DFT results

BaCd₂ (space group Imma, no. 74); WC; average DOS within approximately ±0.4 eV of the Fermi level 0.802 states/eV per atom
CuAu-I-type MnPd; AM05; average DOS within approximately ±0.4 eV of the Fermi level 0.459 states/eV per atom; largest atomic spin magnetic moment 3.731 Bohr magnetons; vs expt.: MnPd (CuAuI type, P4/mmm): ordered moment = 4.4 μB (for Mn, 298 K, neutron diffraction)